Simulation summary

Ba<sub>2</sub>CdO<sub>3</sub> (C2/c), lattice fixed to that of Ba<sub>2</sub>ZnO<sub>3</sub>; GGA-PBEsol; mean distance to the nearest neighbour 2.234 Å; mean distance from the Cd site to its 4 nearest neighbours 2.131 Å
Cu2Al2SbPCl2 (C2), +1.6% biaxial strain in the (100) plane, other dimensions held; GGA-PBE; mean distance to the nearest neighbour 2.310 Å; shortest distance from Cu to its first shell of neighbours 2.207 Å; longest distance from Cu to its first shell of neighbours 2.207 Å